Calculated properties

At the r2SCAN ΔSCF on r2SCAN+rVV10 geometries level, an O atom (bonded to H and C; donating an H bond to O) of intact adsorbed hexafluoroacetylacetone (enol) on bare Pt(111) (coverage 0.94 per nm²) (remark: not checked against measurements) shows a core-level O 1s binding-energy shift (relative to O bonded to H and C in gaseous Hhfac, after adding the adsorbate-free surface's work function) of -2.65 eV, an initial-state part of the O 1s shift (relative to O bonded to H and C in gaseous Hhfac, after adding the adsorbate-free surface's work function) of -0.06 eV and a final-state (screening) part of the O 1s shift (relative to O bonded to H and C in gaseous Hhfac, after adding the adsorbate-free surface's work function) of -2.59 eV.
According to HSE06 ΔSCF, an O atom (bonded to 1 Si at 1.69 Å, 1 Ga at 1.87 Å and 1 In at 2.33 Å; 3.0 Å from the defect's centre; 0.1 Å into the amorphous InGaZnO4 from the interface) at an O vacancy with added S (charge 0; 1.5 Å into the amorphous InGaZnO4 from the interface) in a stack of SiO₂ on InGaZnO₄ (both amorphous) (remark: atoms' shifts narrowly missed their lab check; one small model of the interface) has a core-level O 1s binding-energy shift (relative to the same atom without the defect) of -0.25 eV.
According to r2SCAN ΔSCF on r2SCAN+rVV10 geometries, an O atom (in a molecule with no bond to the surface; bonded to H and C; donating an H bond to O) of intact adsorbed EtCOOH on α-cristobalite SiO₂(101) slab terminated by 2.4 Me3SiO and 2.4 OH groups per nm² of surface (surface concentration Γ = 0.61 nm⁻²) (remark: not checked against measurements; one of several forms of this termination; at best metastable, as a reacted form is lower) has a core-level O 1s binding-energy shift (relative to O bonded to H and C in gaseous EtCOOH) of -1.59 eV, an initial-state part of the O 1s shift (relative to O bonded to H and C in gaseous EtCOOH) of -0.36 eV and a final-state (screening) part of the O 1s shift (relative to O bonded to H and C in gaseous EtCOOH) of -1.23 eV.
According to HSE06 ΔSCF on r2SCAN geometries, an O atom (neighbours Ga at 1.88 Å (which has 4 O), In at 2.10 Å (5 O), In at 2.14 Å (5 O); 3.61 Å from the defect) at an O vacancy holding one H (charge -1; as H on metal; the missing O was bonded to 2 In, 1 Ga and 1 Zn; nearest metals In at 1.7 Å, Ga at 2.0 Å, In at 2.4 Å, Zn at 2.7 Å and Zn at 3.4 Å) in low-density a-InGaZnO₄ (ρ = 4.75 g/cm³) (remark: not checked against measurements; a learned potential made the glass; it may ionize in a larger cell; metals trap two of the electrons, and in HSE06 such forms are almost never as stable as charge +1; without the cell's charged background, about 0.2 eV higher per unit of positive charge) has a core-level O 1s binding-energy shift (relative to its element's mean in the defect-free film) of -0.35 eV.